First-principles data

According to r²SCAN+rVV10, the band of the bend of OH bonded to Si (mixed with the Si-O stretch of OH bonded to Si; motion of the slab's own bonds; the 3rd highest in wavenumber of 3 such; one mode per cell) at the reacting site after the step O-Ru(C5H5)(CO)2* + H2O → O-Ru(OH)(CO)2* + CpH (earlier: RuCpEt(CO)2 binds at O-H and loses Et as C2H6) on hydroxylated (101) face of α-cristobalite SiO$_{2}$ with 4.9 OH nm⁻² present as single silanols (1.6 nm² cell) (remark: the product may have lower forms) has a relative contribution of the named vibration to the band of 61 %.